DFT results

Within DFT-r2SCAN, Sc2NiIr5B2 (P4/mbm) (no spin) is found to have a ΔH<sub>f</sub> of -0.7 eV per atom.

double perovskite Ba2CoO6W (transition: Néel) was studied in r²SCAN+U fit to orders, Monte Carlo, where its T_N from exchange constants fitted to spin-configuration energies equals 21 K. In experiments on it, the Néel temperature is 17 K (B-site ordered perovskite).

Ti<sub>2</sub>TaSn intermetallic (P4<sub>2</sub>/mmc) was studied in DFT-PBE, where its net spin moment equals 0.1 μ_B/atom.

strontium indium ruthenium oxide (Sr<sub>2</sub>InRuO<sub>6</sub>) (P4<sub>2</sub>/n) was studied in DFT-r2SCAN, where its largest site-resolved magnetic moment equals 1.59 μ_B, its spontaneous magnetization equals 0.00 T and its magnetic energy difference ΔE = E<sub>other</sub> − E<sub>FM</sub> (lowest-energy other order) equals -21 meV per magnetic atom.

Within DFT-r2SCAN, sodium vanadium oxide (NaV<sub>2</sub>O<sub>5</sub>) (Pmmn) is found to have a density ρ of 3.51 g cm⁻³, a ΔE vs. competing phases of -19 meV/atom and an E<sub>coh</sub> of 5.65 eV per atom. When NaV2O5 (α', Pmn21) is measured, the density is 3.42 g/cm³ (directly measured density).

Within DFT-r2SCAN, FeSi2 (Cmcm) is found to have a net spin moment of 0.0 μ_B/atom.

Within rev-vdW-DF2, thorium beryllium carbide (ThBeC) (Cmcm) is found to have an average volume per atom of 16 Å3/atom.

titanium vanadium fluoride (TiVF<sub>6</sub>) (R-3) was studied in r²SCAN+U, where its ΔE vs. competing phases equals -9 meV/atom.